DFT results

| crystal | space group | system | method | calculated width of the largest electronic gap close to E<sub>F</sub> [eV] | calculated energy gap between occupied and unoccupied states [eV] |
|---|---|---|---|---|---|
| Hg3ZrSe2Cl6 | P21/c | Ga substituting for Hg (site 1 of 2), 16.7% Ga | rVV10 | 1.343 | 0.000 |
| AlGa<sub>5</sub>As<sub>3</sub>Sb<sub>3</sub> | Cm | - | HSE | 0.980 | 0.980 |